the yttrium ruthenium zinc germanide Y3RuZn3Ge2 in P-62m was studied in PET-MAD-S 1.6 (machine-learned potential), where its shear modulus (Hill average) equals 52.48 GPa, its Young's modulus (Hill average) equals 129.1 GPa, its elastic constant C11 equals 129.8 GPa, its elastic constant C12 equals 35.58 GPa, its elastic constant C13 equals 61.14 GPa and its elastic constant C33 equals 152.5 GPa.